Computed values

Crystal  Case  Theory  Remark  Result
MgO  complex formed by a missing Mg atom and the H interstitial (v_Mg–H_i), charge +1, spin 1, about Cs symmetry, nucleus: O with 6 Mg at 2.08 to 2.14 Å, 5.11 Å from the atom with the most spin, mean of 2 alike  DFT-HSE06  HSE06, which gave the structure, may spread the hole too far  net p spin on the atom (in its PAW sphere) 0.028 electrons
SiCl2(CH3)2(a) → SiCl(CH3)2(a) + Cl(a) on the Ir(111) facet  -  harmonic transition-state theory on rev-vdW-DF2  this method missed its lab check on barriers  log10 of the forward rate constant in s⁻¹ (200 °C) 6.6; log10 of the forward rate constant in s⁻¹ (300 °C) 7.5; log10 of the forward rate constant in s⁻¹ (400 °C) 8.2; log10 of the backward rate constant in s⁻¹ (300 °C, per site at unit coverages) -2.2; log10 of the reaction probability per collision from the gas (300 °C) -4.0
m-ZrO2  substitutional Ru impurity at the Zr site (Ru_Zr), total magnetic moment 1 μB for q = -3 and 0 μB for q = -4, metastable configuration at q = -4  DFT-HSE06  one charge is never the lowest (negative U); it has rearranged away from the named sites; such barriers missed their lab check, and real ones can be far lower  classical capture barrier from the configuration-coordinate curves (electron capture at charge -3) 0.12 eV; Marcus capture barrier (electron capture at charge -3) 0.10 eV
(101) surface of α-cristobalite SiO2 with 4.9 Si–H bonds per nm²  reaction SiMe3(NMe2) → SiMe3* + NMe2* (opening one of the surface's Si-O bonds; SiMe3(NMe2) = (dimethylamino)trimethylsilane), 1.63 nm² slab cell, gas phase at 10 Pa  transition-state theory on r2SCAN+rVV10  this method missed its lab check on sticking probabilities; with estimated vibrations  log10 of the prefactor of the reaction from the adsorbed state in s⁻¹ (250 °C) 10.1; log10 of the rate constant of the reaction from the adsorbed state in s⁻¹ (250 °C) -7.4